Computed values

formula & case & theory & nearest-neighbor Nb-S distance (charge state +2) [Å] & Nb off-site displacement, q = +2 [Å] & nearest-neighbor Nb-S distance (charge state +1) [Å] & Nb off-site displacement, q = +1 [Å] & nearest-neighbor Nb-S distance (charge state 0) [Å] & Nb off-site displacement, q = 0 [Å] \\
\hline
stibnite (diantimony trisulfide) & Nb on the Sb site (NbSb), 4c Wyckoff site, 5 S neighbors, mean distance 2.70 Å & HSE06 hybrid DFT & 2.32 & 0.18 & 2.43 & 0.15 & 2.50 & 0.22 \\